First-principles data

- W6PtGa [Pm-3]: r2SCAN (remark: doubtful) density of states within about 0.2 eV of the Fermi energy 0.421 states/eV per atom
- Al₂CuAuTe₄ [I-42m, tetragonal]: PET-OMAD-S+D3(BJ) (machine-learned potential) elastic modulus C44 17.31 GPa, isotropic Poisson ratio (VRH) 0.398, longitudinal sound velocity v_l (polycrystalline) 3.569 km s⁻¹, S-wave velocity of the polycrystalline material 1.470 km s⁻¹, Θ_D (elastic) 164.6 K
- SnHgAg₂S₂TeSe [P1, triclinic]: r2SCAN frequency of the lowest Γ-point optical mode (negative values denote imaginary frequencies) 20.47 cm⁻¹
- Ag₅Ti [P-62m, hexagonal]: SOGGA11 density of states within about 0.2 eV of the Fermi energy 0.834 states/eV per atom
- GeAs2Te4 [R-3m], +1.2% biaxial strain in the (0001) plane: HSE06 calculated E_g 0.4 eV
- AlAu₂Zr [P6₃/mmc, hexagonal]: EAM (force field) bulk modulus B_0 96 GPa
- AlNiCuMg [F-43m, cubic]: PET-OMat-S (machine-learned potential) bulk modulus B_0 109 GPa
- MgCu₂SiTe₄ [I-42m, tetragonal]: SCAN E_form -0.3 eV atom⁻¹
- BiTiLaO₆ [P312, trigonal]: WC atomic volume 14 Å³ per atom
- Cu2HgGeS2Se2 [C2]: LDA atomic volume 20 Å³ per atom
- B3P2N [P3m1]: HISS elastic modulus C13 63.67 GPa, elastic modulus C33 585.6 GPa, elastic modulus C44 179.0 GPa, isotropic Poisson ratio (VRH) 0.195, theoretical Vickers hardness (H_v, empirical model) 25.12 GPa, longitudinal sound velocity v_l (polycrystalline) 11.81 km s⁻¹
- AlNi [P2₁3, cubic]: PET-OMAD-S (machine-learned potential) (remark: without LO-TO splitting) ω_max(Γ) 388 cm⁻¹
- TiRhGe [P63/mmc]: LDA density of states within about 0.2 eV of the Fermi energy 0.647 states/eV per atom
- ZnTi₂N MAX phase, uniaxial [1-100] strain of -2.4%: PBEsol frequency of the lowest Γ-point optical mode (negative values denote imaginary frequencies) 81.76 cm⁻¹
- PtTa [P4/mmm, tetragonal]: r2SCAN density of states within about 0.2 eV of the Fermi energy 0.530 states/eV per atom, mean magnitude of the group velocity on the Fermi surface 6.530 10⁵ m/s
- Zn₂CdS₃ [P31m, trigonal]: HSE06 calculated direct gap E_g,dir 2.824 eV
- zinc-blende ZnSe [F-43m], +3% uniaxial strain along [001], other dimensions held: evGW0@PBEsol calculated direct gap E_g,dir 2.333 eV; vs experiment: unstrained ZnSe (F-43m): band gap 2.7 eV (bulk)
- InMg₂N [P6₃/mmc, hexagonal]: LDA density of states within about 0.2 eV of the Fermi energy 0.274 states/eV per atom
- Mg₃CaC₄N₈ [R-3m, rhombohedral]: PBEsol bulk modulus B_0 94 GPa
- BiTi₂ [I4/mmm, tetragonal]: PET-OMat-S (machine-learned potential) (remark: without LO-TO splitting) ω_max(Γ) 244 cm⁻¹
- LiZrMg₂ [P4/mmm, tetragonal]: LDA atomic volume 20 Å³ per atom
- RbFr₂H₃ [I4/mmm, tetragonal], (100) biaxial strain, ε_∥ = -3%, ε_⊥ = 0: HSEsol+SOC calculated direct gap E_g,dir 2.775 eV
- Ti₄S₅O [C2, monoclinic]: HSE06 (remark: doubtful: the cell and its end members may not have kept one structure) alloy formation enthalpy from the Immm parent compounds Ti₂O₃ and Ti₂S₃ 88.01 meV atom⁻¹
- GaAl₃Cr [R-3m, rhombohedral]: r2SCAN E_form 0.0 eV atom⁻¹
- Al₃CuNiPt [Amm2, orthorhombic]: MACE-MPA-0 (machine-learned potential) (remark: without LO-TO splitting) ω_max(Γ) 336 cm⁻¹
- Cu₄IrNb [F-43m, cubic]: MACE-MPA-0 (machine-learned potential) frequency of the lowest Γ-point optical mode (negative values denote imaginary frequencies) 97.96 cm⁻¹
- Pt₃Ca₂Sb [R-3m, rhombohedral]: TM density of states within about 0.2 eV of the Fermi energy 0.428 states/eV per atom
- Ta3Al5 [Cmmm]: GAM Θ_D (elastic) 408.1 K
- Al₃Rh₂Mn [P4/mmm, tetragonal], +1% equibiaxial strain in (110): r2SCAN density of states within about 0.2 eV of the Fermi energy 0.274 states/eV per atom, near-E_F spin polarization -2.87 %, maximum local spin moment 3.062 μ_B, energy relative to the unstrained structure 2.549 meV atom⁻¹, average in-plane stress (tensile positive) 2.879 GPa
- MgVI4 [R-3m], +3.6% uniaxial strain along [11-20], other dimensions held: PBEsol+DMFT max. long-lived d moment (PM state) 3.026 μ_B, largest instantaneous d-shell magnetic moment 3.112 μ_B
- NbVWSi6 [Fmm2]: PET-MAD-S 1.6 (machine-learned potential) (remark: without LO-TO splitting) ω_max(Γ) 421 cm⁻¹
- Ag₂Na₄Rb₂SO₃ [Pm, monoclinic]: PBEsol bulk modulus B_0 29 GPa